Simulation summary

crystal	symmetry	case	theory	remark	ideal tensile strength (ITS, first local maximum in true stress) [GPa]	nominal tensile strain at the stress maximum [%]
elemental ruthenium (Ru)	Fm3̄m, #225	[100] tensile test under a steady hydrostatic tensile preload of 2 GPa, otherwise free to deform, stress and strain zeroed after preloading	RPBE	not checked against measurements; in r2SCAN an instability sets in before the peak	42.7	22.5